Calculated properties

Crystal & System & Theory & Remark & Enthalpy at 298 K relative to the separated reactants [kJ/mol] \\
\hline
the product complex of the gas-phase silylation Cu(P(CH3)3)Cp + SiH4 → Cu(P(CH3)3)(SiH3) + CpH & singlet & PBE0-D3(BJ)//ωB97X-D3(BJ) & not checked against measurements & 16.8 \\
product complex of the gas-phase abstraction Ni(tmeda)Cl2 + OH → Ni(CH3N(CH3)CH2CHN(CH3)CH3)Cl2 + H2O & doublet; tmeda: tetramethylethylenediamine & r²SCAN-D4//ωB97X-D3(BJ) (ωB97X-V for some structures) & not checked against measurements; spin-contaminated & -198.7 \\
reactant complex of the gas-phase abstraction Ta((CH3)3CN)(N(CH3)2)3 + H → Ta((CH3)3CN)(CH3NCH2)(N(CH3)2)2 + H2 & doublet & r²SCAN-D4//ωB97X-D3(BJ) & not checked against measurements & -59.1 \\
reactant complex of the gas-phase abstraction Ru(chd)(CO)3 + CH3 → Ru(cyclo[CH2CHCHCHCHCH])(CO)3 + CH4 & doublet; chd: 1,3-cyclohexadiene & PBE0-D3(BJ)//ωB97X-D3(BJ) & not checked against measurements & -3.0 \\
reactant complex of the gas-phase ligand exchange Pt(MeCp)(CH3)3 + Al(CH3)2Cl → Pt(MeCp)(CH3)2Cl + Al(CH3)3 & singlet & r²SCAN-D4//ωB97X-D3(BJ) & not checked against measurements & -18.5 \\
encounter complex of RuCl2(CO)3 and SiH2 preceding the gas-phase insertion that yields Ru(SiH2Cl)Cl(CO)3 & multiplicity = 1 & PBE0-D3(BJ)//ωB97X-D3(BJ) & not checked against measurements & -230.4 \\
product complex of the gas-phase ligand exchange Ru(Me-amd)2(CO)2 + Al(CH3)3 → Ru(Me-amd)(CH3)(CO)2 + Al(Me-amd)(CH3)2 & singlet; Me-amd: N,N'-dimethylacetamidinate & r²SCAN-D4//ωB97X-D3(BJ) & not checked against measurements & -179.8 \\
gas-phase encounter complex of HfI$_{4}$ and Si(NH$_{2}$)$_{3}$ leading to HfI$_{3}$ and SiI(NH$_{2}$)$_{3}$ & doublet; second reactant: a molecular model of a K centre, which is a threefold Si with an unpaired electron; surface modeled: silicon nitride & PBE0-D3(BJ)//ωB97X-D3(BJ) & not checked against measurements; strong spin-orbit coupling is left out & -147.8 \\
reactant complex of the gas-phase reaction MoO2Br2 + Si(NH2)4 → MoO2(NHSi(NH2)3)Br + HBr & singlet; second reactant: a molecular model of an amino group; surface modeled: silicon nitride & PBE0-D3(BJ)//ωB97X-D3(BJ) & not checked against measurements & -104.4 \\
the product complex of the gas-phase reaction Zr(N(CH3)2)4 + cyclo[NHSiH2NHSiH2] → Zr(cyclo[NSiH2NHSiH2])(N(CH3)2)3 + HN(CH3)2 & singlet; second reactant: a molecular model of a silazane ring of two Si; surface modeled: silicon nitride & PW6B95-D3(BJ)//ωB97X-D3(BJ) & not checked against measurements; a structure keeps a stray imaginary mode & -99.0 \\
product complex of the gas-phase ligand exchange Ta((CH3)3CN)(N(CH3)2)3 + AlH3 → TaH((CH3)3CN)(N(CH3)2)2 + AlH2(N(CH3)2) & singlet & ωB97M-V//ωB97X-D3(BJ) & not checked against measurements & -183.2 \\
reactant complex of the gas-phase oxidative addition NbCp(CO)3 + NH3 → NbH(NH2)Cp(CO)3 & singlet & PW6B95-D3(BJ)//ωB97X-D3(BJ) & not checked against measurements & -114.7 \\